DFT results

[rev-vdW-DF2] Co(CH2CHCH)(CO)3* on Co/Si-terminated CoSi(100): shortest bond between an Co atom of the adsorbate and an Co atom of the surface = 2.55 Å, minimum bond length from adsorbed-species cobalt to surface silicon = 2.71 Å, minimum bond length from adsorbed-species carbon to surface silicon = 1.86 Å, minimum bond length from adsorbed-species carbon to surface cobalt = 1.85 Å, minimum bond length from adsorbed-species oxygen to surface cobalt = 2.15 Å, maximum Co-C bond length within the adsorbate = 2.15 Å
[rev-vdW-DF2] Co(CO)(NO)* on Al/Co-terminated CoAl(110): shortest bond between an Co atom of the adsorbate and an Co atom of the surface = 2.30 Å, minimum bond length from adsorbed-species cobalt to surface aluminum = 2.68 Å, minimum bond length from adsorbed-species carbon to surface cobalt = 1.82 Å, minimum bond length from adsorbed-species carbon to surface aluminum = 2.47 Å, minimum bond length from adsorbed-species nitrogen to surface cobalt = 1.77 Å, internal Co-O bond length of the adsorbate = 1.95 Å
[rev-vdW-DF2] CoH(tmeda)Cl adsorbed on Co(0001), tmeda: tetramethylethylenediamine (remark: some starts fell apart, so it may be short-lived): shortest bond between an Co atom of the adsorbate and an Co atom of the surface = 2.31 Å, minimum bond length from adsorbed-species chlorine to surface cobalt = 2.38 Å, minimum bond length from adsorbed-species hydrogen to surface cobalt = 1.75 Å, maximum Co-N bond length within the adsorbate = 2.28 Å, internal C-N bond length of the adsorbate = 1.48 Å, C–C bond distance in the adsorbate = 1.51 Å